Simulation summary

We ran r2SCAN+U on AgFeW2O8 in P2/c and found that its formation energy is -1.9 eV/atom.